Calculated properties

DFT (PBEsol) gives wurtzite AlN with B on 8.33% of the cation sites ((0001) film at +3% biaxial strain, one quasi-random Al44B4N48 cell) (remark: the same calculation in r2SCAN+rVV10 missed its lab check) an ε∞,⊥ of 4.73 and a high-frequency dielectric constant parallel to the c axis of 4.89.
r²SCAN+rVV10 predicts that wurtzite GaN with In on 16.7% of the cation sites ((0001) film at -3% biaxial strain, one quasi-random Ga40In8N48 cell) (remark: this method missed its lab check) has an ε∞,⊥ of 5.51 and a high-frequency dielectric constant parallel to the c axis of 5.95.